formula & space group & functional & states at the Fermi level [per eV per atom] \\
\hline
La$_4$AuAsTe$_2$ & P2/m & r2SCAN+rVV10 & 0.72 \\
SrTiPt$_2$Zn & I$\bar{4}$m2 & r2SCAN & 0.88 \\
LaMg$_2$Ga$_2$ & P4/mmm & r2SCAN & 0.49 \\
Co$_2$PdTe$_6$ & P$\bar{3}$1m & r2SCAN+rVV10 & 0.45 \\
Cu2Au2Sn & P4/mbm & r2SCAN & 0.25 \\
Nb$_{10}$Ge$_7$ & P$\bar{3}$1m & r2SCAN & 0.57 \\
Sc$_5$CuAl$_4$ & P4/mmm & r2SCAN & 0.53 \\
Ti$_2$Ru$_3$Ga & P$\bar{3}$m1 & r2SCAN & 0.53 \\